First-principles data

Task: estimate the r2SCAN+rVV10 result for Al12BaCd4S12Se9 [Cm].
Answer: V/N 24.0 Å³ per atom

Task: estimate the r2SCAN meta-GGA result for Ca3Pd4Pb13 intermetallic [Pm-3n].
Answer: V/N 26.7 Å³ per atom

Q: What does r2SCAN meta-GGA give for InAlO3 (indium aluminum oxide) [Pnma]?
A: The V/N is 11.9 Å³ per atom.

Q: What does r2SCAN meta-GGA give for LiVP (lithium vanadium phosphide) [P4/nmm]?
A: The V/N is 14.9 Å³ per atom.